compound  case  theory  remark  result
uncovered (111) face of platinum  N atom (in FN; bonded to F, and to Pt of the surface) of reacted NF3 (split into FN (on Pt) and 2 × F (on Pt)), coverage 0.94 per nm²  RPBE ΔSCF on r2SCAN+rVV10 geometries  its lab check passed, but had no case like this; other products may be lower  N 1s binding energy (referenced to the Fermi level, calibrated to one measured line) 398.24 eV
Si(100)-(2×1), with one H on each dimer atom  N atom (in C5H12CuNO; bonded to 3 C and Cu) of the adsorbed product of the step Si-H* + Cu(dmap)2 → Si-Cu(dmap)* + Hdmap (dmap = 1-dimethylamino-2-propoxo), coverage 0.85 per nm²  r2SCAN ΔSCF on r2SCAN+rVV10 geometries  its lab check passed, but had no case like this; the product may have lower forms  binding energy E_b of the nitrogen 1s level with respect to the vacuum level of the surface without adsorbates (calibrated to one measured line) 404.68 eV
bare (-111) surface of monoclinic HfO2  N atom (bonded to 3 F, and to Hf of the surface) of intact adsorbed NF3, coverage 0.76 per nm²  PBEsol ΔSCF on r2SCAN+rVV10 geometries  its lab check passed, but had no case like this; at best metastable, as a reacted form is lower; less sure, as electrons probably drifted into a level that the hole pulls down  binding energy E_b of the nitrogen 1s level with respect to the vacuum level of the surface without adsorbates (calibrated to one measured line) 412.50 eV
TiO2(001) (anatase, hydroxylated, terminal OH at 4.7 nm⁻²)  N atom (bonded to H and 2 C) of intact adsorbed imidazole, coverage 0.78 per nm²  HSE06 ΔSCF on r2SCAN+rVV10 geometries  the real surface's full reconstruction is left out  binding energy E_b of the nitrogen 1s level with respect to the vacuum level of the surface without adsorbates (calibrated to one measured line) 407.20 eV